Relaxed structures from a DFT study of NH2 adsorbed on Al-terminated Ni2Al3(10-11)

They can include metastable forms and reference structures, such as a clean host or a free molecule. Learned potentials proposed many of the starting structures, and made any amorphous part.

A slab (Al60H2NNi30), relaxed in rev-vdW-DF2 with the first 50 atoms held:
93
Lattice="11.7163 0 0 -5.5533 10.3166 0 0 0 25" pbc="T T F"
Al 5.361 1.13 6
Al 1.908 3.193 6
Al -1.546 5.256 6
Al 6.716 7.32 6
Al 3.262 9.383 6
Al 2.685 0.572 6.107
Al 8.154 1.882 6.054
Al -0.769 2.635 6.107
Al 4.7 3.946 6.054
Al 7.493 4.698 6.107
Al 1.246 6.009 6.054
Al 4.039 6.762 6.107
Al -2.208 8.072 6.054
Al 0.585 8.825 6.107
Al 6.055 10.136 6.054
Ni 9.837 0.777 7.418
Ni 6.383 2.841 7.418
Ni 2.929 4.904 7.418
Ni -0.524 6.967 7.418
Ni -3.978 9.031 7.418
Ni 7.162 0.221 7.528
Ni 3.708 2.284 7.528
Ni 0.254 4.348 7.528
Ni -3.2 6.411 7.528
Ni 5.063 8.474 7.528
Al 2.598 0.427 8.839
Al -0.856 2.49 8.839
Al 7.407 4.553 8.839
Al 3.953 6.617 8.839
Al 0.499 8.68 8.839
Al 5.391 1.179 8.892
Al 8.184 1.932 8.946
Al 1.937 3.243 8.892
Al 4.73 3.995 8.946
Al -1.517 5.306 8.892
Al 1.276 6.059 8.946
Al 6.746 7.369 8.892
Al -2.178 8.122 8.946
Al 3.292 9.433 8.892
Al 6.085 10.185 8.946
Ni 7.074 0.074 10.257
Ni 3.62 2.138 10.257
Ni 0.166 4.201 10.257
Ni -3.287 6.264 10.257
Ni 4.975 8.328 10.257
Ni 0.945 1.582 10.366
Ni 9.207 3.645 10.366
Ni 5.753 5.708 10.366
Ni 2.299 7.771 10.366
Ni -1.155 9.835 10.366
Al 4.648 3.875 11.644
Al -2.25 7.998 11.634
Al 6.022 10.056 11.636
Al 2.613 0.431 11.714
Al 8.095 1.793 11.655
Al -0.825 2.529 11.732
Al 7.405 4.565 11.704
Al -1.508 5.361 11.726
Al 1.186 5.904 11.684
Al 3.968 6.626 11.709
Al 0.515 8.735 11.746
Al 3.34 9.475 11.731
Al 5.399 1.227 11.783
Al 1.973 3.28 11.779
Al 6.774 7.407 11.779
Ni 2.192 7.622 13.112
Ni 9.878 0.853 13.234
Ni 0.833 1.403 13.221
Ni 9.111 3.467 13.173
Ni 5.635 5.504 13.24
Ni -0.466 7.023 13.173
Ni 6.431 2.922 13.29
Ni 2.948 5.022 13.328
Ni -3.916 9.121 13.289
Ni -1.257 9.615 13.291
Al 2.788 0.768 14.425
Al 4.443 3.546 14.377
Al 7.603 4.813 14.429
Al -1.401 5.166 14.391
Al 4.077 6.894 14.432
Al -2.384 7.681 14.361
Al 3.164 9.416 14.396
Al 5.853 9.828 14.392
Al 5.475 1.012 14.482
Al 8.052 1.693 14.47
Al -0.803 2.591 14.538
Al 1.732 3.308 14.474
Al 6.699 7.304 14.487
Al 1.176 6.008 14.662
Al 0.572 8.684 14.653
N 0.874 7.346 16.132
H 0.072 7.125 16.734
H 1.667 7.575 16.744

A slab (Al60H2NNi30), relaxed in rev-vdW-DF2 with the first 50 atoms held:
93
Lattice="11.7163 0 0 -5.5533 10.3166 0 0 0 25" pbc="T T F"
Al 5.361 1.13 6
Al 1.908 3.193 6
Al -1.546 5.256 6
Al 6.716 7.32 6
Al 3.262 9.383 6
Al 2.685 0.572 6.107
Al 8.154 1.882 6.054
Al -0.769 2.635 6.107
Al 4.7 3.946 6.054
Al 7.493 4.698 6.107
Al 1.246 6.009 6.054
Al 4.039 6.762 6.107
Al -2.208 8.072 6.054
Al 0.585 8.825 6.107
Al 6.055 10.136 6.054
Ni 9.837 0.777 7.418
Ni 6.383 2.841 7.418
Ni 2.929 4.904 7.418
Ni -0.524 6.967 7.418
Ni -3.978 9.031 7.418
Ni 7.162 0.221 7.528
Ni 3.708 2.284 7.528
Ni 0.254 4.348 7.528
Ni -3.2 6.411 7.528
Ni 5.063 8.474 7.528
Al 2.598 0.427 8.839
Al -0.856 2.49 8.839
Al 7.407 4.553 8.839
Al 3.953 6.617 8.839
Al 0.499 8.68 8.839
Al 5.391 1.179 8.892
Al 8.184 1.932 8.946
Al 1.937 3.243 8.892
Al 4.73 3.995 8.946
Al -1.517 5.306 8.892
Al 1.276 6.059 8.946
Al 6.746 7.369 8.892
Al -2.178 8.122 8.946
Al 3.292 9.433 8.892
Al 6.085 10.185 8.946
Ni 7.074 0.074 10.257
Ni 3.62 2.138 10.257
Ni 0.166 4.201 10.257
Ni -3.287 6.264 10.257
Ni 4.975 8.328 10.257
Ni 0.945 1.582 10.366
Ni 9.207 3.645 10.366
Ni 5.753 5.708 10.366
Ni 2.299 7.771 10.366
Ni -1.155 9.835 10.366
Al 4.65 3.861 11.642
Al 1.192 5.93 11.619
Al -2.264 7.981 11.632
Al 6.011 10.054 11.649
Al 2.616 0.466 11.738
Al 8.09 1.798 11.655
Al -0.84 2.5 11.72
Al 7.42 4.568 11.726
Al 3.97 6.648 11.694
Al 0.514 8.696 11.698
Al 5.399 1.212 11.81
Al 1.955 3.298 11.752
Al -1.497 5.335 11.762
Al 6.767 7.408 11.768
Al 3.319 9.477 11.767
Ni -1.261 9.65 13.145
Ni 9.102 3.448 13.208
Ni 2.973 5.029 13.197
Ni 5.644 5.526 13.192
Ni -0.475 7.019 13.229
Ni 2.182 7.59 13.186
Ni 9.878 0.859 13.282
Ni 0.85 1.376 13.263
Ni 6.406 2.906 13.309
Ni -3.931 9.098 13.275
Al 7.982 1.617 14.445
Al 1.953 3.174 14.441
Al 4.511 3.721 14.409
Al 1.074 5.699 14.384
Al 4.084 6.845 14.441
Al -2.333 7.813 14.407
Al 0.589 8.85 14.445
Al 5.866 9.823 14.42
Al 2.699 0.529 14.543
Al -0.706 2.714 14.478
Al 7.514 4.731 14.486
Al -1.578 5.24 14.465
Al 6.733 7.274 14.468
Al 3.215 9.366 14.473
Al 5.34 1.073 14.584
N 3.954 0.795 16.039
H -1.389 10.271 16.596
H 3.754 1.574 16.676
